## ordered Zr0.5Ti2.5N2O3 (space group Cm, monoclinic), under biaxial strain of -0.5% in the (001) plane
DFT (PBE) results
longest distance from Zr to its first shell of neighbours: 2.273 Å
strain normal to the (001) plane: 0.328 %

## Zr2NbWC4 (space group C2/m, monoclinic), uniaxial strain ε = -2.4% along [100]
r2SCAN meta-GGA results
longest distance from Zr to its first shell of neighbours: 2.328 Å
mean transverse strain: 0.618 %

## Hf2ZrNbO8 (space group Amm2, orthorhombic), uniaxial strain ε = -0.75% along [100]
DFT (PBEsol) results
longest distance from Zr to its first shell of neighbours: 2.355 Å
mean transverse strain: 0.268 %

## ordered Zr0.5Ti0.5Si (space group Pmc21, orthorhombic), uniaxial strain ε = +2% along [100]
DFT-LDA results
longest distance from Zr to its first shell of neighbours: 2.824 Å
mean transverse strain: -0.554 %

## HfZr2GeO8 (space group Amm2, orthorhombic), at a pressure of 1.5 GPa
r2SCAN meta-GGA results
longest distance from Zr to its first shell of neighbours: 2.056 Å
change in volume: -0.872 %

## ordered PbHf0.8Zr0.2O3 (space group Cmm2, orthorhombic), under biaxial strain of -1% in the (001) plane
DFT (PBE) results
longest distance from Zr to its first shell of neighbours: 2.314 Å
strain normal to the (001) plane: 1.093 %

## ZrO2 (space group Pca21), +2.25% uniaxial strain along [001]
DFT (PBE) results
longest distance from Zr to its first shell of neighbours: 2.316 Å
mean transverse strain: -0.507 %

## Zr3N2O3 (space group Cmcm, orthorhombic), uniaxial strain ε = -1% along [001]
DFT (PBEsol) results
longest distance from Zr to its first shell of neighbours: 2.290 Å
mean transverse strain: 0.242 %